Simulation summary

At the r2SCAN ΔSCF level, a Zn atom (neighbours O at 1.93, 2.03 and 2.06 Å; H at 1.72 Å; nearest metal Ga at 2.78 Å; 1.72 Å from the defect) at an O vacancy holding one H (charge -1; as H on metal; the missing O was bonded to 2 In and 2 Zn; nearest metals Zn at 1.9 Å, In at 2.0 Å, In at 2.5 Å, Zn at 2.8 Å and In at 3.5 Å) in InGaZnO4 (amorphous, quench rate = 270 K/ps) (remark: not checked against measurements; a learned potential made the glass; metals trap two of the electrons, and in HSE06 such forms are almost never as stable as charge +1; includes a lasting rearrangement of the glass; without the cell's charged background, about 0.2 eV higher per unit of positive charge) shows a Zn 2p chemical shift in binding energy, referenced to the average of all Zn sites in the defect-free film of 0.67 eV.
According to r2SCAN ΔSCF, a Zn atom (neighbours O at 1.97, 1.98 and 2.06 Å; H at 1.65 Å; nearest metal Ga at 2.93 Å; 1.65 Å from the defect) at interstitial H (charge -1; as H on metal; nearest metals Zn at 1.7 Å, Zn at 1.9 Å, Ga at 2.4 Å, Ga at 3.2 Å and Zn at 3.3 Å) in amorphous gallium-zinc oxide (1:1 Ga:Zn) (remark: not checked against measurements; a learned potential made the glass; usually not the lowest form at this charge; without the cell's charged background, about 0.2 eV higher per unit of positive charge) has a Zn 2p chemical shift in binding energy, referenced to the average of all Zn sites in the defect-free film of 0.09 eV.
According to LAK ΔSCF on r2SCAN geometries, a Zn atom (neighbours O at 1.95, 1.96 and 2.00 Å; H at 1.58 Å; nearest metal Zn at 2.81 Å; 1.58 Å from the defect) at an O vacancy holding one H (charge -1; as H on metal; the missing O was bonded to 4 Zn; nearest metals Zn at 1.5 Å, Zn at 1.7 Å, In at 2.1 Å, Zn at 2.7 Å and Zn at 3.3 Å) in amorphous In-Ga-Zn oxide (In:Ga:Zn = 1:1:4) (remark: not checked against measurements; a learned potential made the glass; it may ionize in a larger cell; metals trap two of the electrons, and in HSE06 such forms are almost never as stable as charge +1; without the cell's charged background, about 0.2 eV higher per unit of positive charge) has a Zn 2p chemical shift in binding energy, referenced to the average of all Zn sites in the defect-free film of -0.20 eV.
At the LAK ΔSCF on r2SCAN geometries level, a Zn atom (neighbours O at 1.91, 1.96 and 1.99 Å; H at 1.69 Å; nearest metal Zn at 2.87 Å; 1.69 Å from the defect) at interstitial H (charge -1; as H on metal; nearest metals Zn at 1.7 Å, Zn at 1.7 Å, Zn at 2.7 Å, In at 2.9 Å and Zn at 3.0 Å) in amorphous indium gallium zinc oxide with an atomic ratio of In:Ga:Zn = 1:1:2 (remark: not checked against measurements; a learned potential made the glass; usually not the lowest form at this charge; without the cell's charged background, about 0.2 eV higher per unit of positive charge) shows a Zn 2p chemical shift in binding energy, referenced to the average of all Zn sites in the defect-free film of -0.12 eV.
At the LAK ΔSCF on r2SCAN geometries level, a Zn atom (neighbours O at 1.84, 1.93 and 1.96 Å; nearest metal In at 2.84 Å; 2.28 Å from the defect) at an O vacancy (charge +2; the missing O was bonded to 1 In, 1 Ga and 2 Zn; nearest metals Zn at 2.3 Å, In at 2.7 Å, Zn at 2.7 Å, Ga at 2.9 Å and Ga at 3.3 Å) in amorphous indium gallium zinc oxide with an atomic ratio of In:Ga:Zn = 3:1:2 (remark: not checked against measurements; a learned potential made the glass; without the cell's charged background, about 0.2 eV higher per unit of positive charge) shows a Zn 2p chemical shift in binding energy, referenced to the average of all Zn sites in the defect-free film of 0.60 eV.
According to r2SCAN ΔSCF, a Zn atom (neighbours O at 1.92, 1.95 and 2.06 Å; H at 1.73 Å; nearest metal Zn at 2.83 Å; 1.73 Å from the defect) at an O vacancy holding one H (charge +1; as H on metal; the missing O was bonded to 3 In and 1 Zn; nearest metals Zn at 2.0 Å, In at 2.2 Å, In at 2.2 Å, In at 2.7 Å and Zn at 3.3 Å) in amorphous indium-zinc oxide (1:1 In:Zn) (remark: not checked against measurements; a learned potential made the glass; without the cell's charged background, about 0.2 eV higher per unit of positive charge) has a Zn 2p chemical shift in binding energy, referenced to the average of all Zn sites in the defect-free film of 0.31 eV.
At the HSE06 ΔSCF on r2SCAN geometries level, a Zn atom (neighbours O at 1.87, 1.98, 2.02 and 2.03 Å; nearest metal Zn at 3.08 Å) in amorphous indium gallium zinc oxide with an atomic ratio of In:Ga:Zn = 2:2:1 (undefected host, quenched structure no. 1) (remark: not checked against measurements; a learned potential made the glass) shows a Zn 2p chemical shift in binding energy, referenced to the average of all Zn sites in the defect-free film of -0.03 eV.
At the r2SCAN ΔSCF on HSE06 geometries level, a Zn atom (bonded to 5 O at 1.96 to 2.27 Å; 2.7 Å from the defect's centre; 0.3 Å into the amorphous InGaZnO4 from the interface) at an O vacancy with added H (charge +3; 0.2 Å into the amorphous InGaZnO4 from the interface) in a stack of a-HfO2 on a-InGaZnO4 (remark: atoms' shifts narrowly missed their lab check; one small model of the interface; includes a wider rearrangement of the stack; atoms move off their sites; the passivant doesn't stay bonded at the defect) shows a defect-induced shift in the Zn 2p binding energy of the same atom of 0.18 eV.
At the LAK ΔSCF on r2SCAN geometries level, a Zn atom (with a share of the trapped electrons; neighbours O at 1.92, 2.04 and 2.10 Å; nearest metal In at 2.52 Å; 4.68 Å from the defect) at an O vacancy holding one H (charge -1; as H on metal; the missing O was bonded to 1 In, 1 Ga and 2 Zn; nearest metals Ga at 1.5 Å, Zn at 1.9 Å, Zn at 2.6 Å, In at 2.7 Å and Ga at 3.6 Å) in amorphous In-Ga-Zn oxide (In:Ga:Zn = 1:3:2) (remark: not checked against measurements; a learned potential made the glass; it may ionize in a larger cell; metals trap two of the electrons, and in HSE06 such forms are almost never as stable as charge +1; without the cell's charged background, about 0.2 eV higher per unit of positive charge) shows a Zn 2p chemical shift in binding energy, referenced to the average of all Zn sites in the defect-free film of -0.44 eV.
At the HSE06 ΔSCF on r2SCAN geometries level, a Zn atom (neighbours O at 1.92, 1.95 and 1.99 Å; H at 1.73 Å; nearest metal Zn at 2.98 Å; 1.73 Å from the defect) at an O vacancy holding one H (charge -1; as H on metal; the missing O was bonded to 1 In, 2 Ga and 1 Zn; nearest metals Zn at 1.8 Å, In at 2.2 Å, Ga at 2.4 Å, Ga at 3.1 Å and Zn at 3.4 Å) in amorphous indium gallium zinc oxide with an atomic ratio of In:Ga:Zn = 1:2:1 (remark: not checked against measurements; a learned potential made the glass; it may ionize in a larger cell; metals trap two of the electrons, and in HSE06 such forms are almost never as stable as charge +1; without the cell's charged background, about 0.2 eV higher per unit of positive charge) shows a Zn 2p chemical shift in binding energy, referenced to the average of all Zn sites in the defect-free film of 0.03 eV.
At the r2SCAN ΔSCF level, a Zn atom (neighbours O at 1.97, 1.99 and 2.03 Å; H at 1.59 Å; nearest metal Zn at 2.75 Å; 1.59 Å from the defect) at an O vacancy holding one H (charge -1; as H on metal; the missing O was bonded to 1 In and 3 Zn; nearest metals Zn at 1.5 Å, Zn at 1.7 Å, Zn at 1.8 Å, Zn at 2.6 Å and Zn at 2.9 Å) in amorphous indium-zinc oxide (1:3 In:Zn) (remark: not checked against measurements; a learned potential made the glass; metals trap two of the electrons, and in HSE06 such forms are almost never as stable as charge +1; without the cell's charged background, about 0.2 eV higher per unit of positive charge) shows a Zn 2p chemical shift in binding energy, referenced to the average of all Zn sites in the defect-free film of -0.11 eV.
According to r2SCAN ΔSCF, a Zn atom (with a share of the trapped electrons; neighbours O at 1.94, 1.98 and 2.00 Å; nearest metal Zn at 2.50 Å; 1.76 Å from the defect) at an O vacancy holding one H (charge -1; as H on metal; the missing O was bonded to 4 Zn; nearest metals Zn at 1.6 Å, Zn at 1.8 Å, Zn at 1.9 Å, Zn at 2.1 Å and Zn at 2.9 Å) in amorphous gallium-zinc oxide (1:2 Ga:Zn) (remark: not checked against measurements; a learned potential made the glass; it may ionize in a larger cell; metals trap two of the electrons, and in HSE06 such forms are almost never as stable as charge +1; without the cell's charged background, about 0.2 eV higher per unit of positive charge) has a Zn 2p chemical shift in binding energy, referenced to the average of all Zn sites in the defect-free film of -0.61 eV.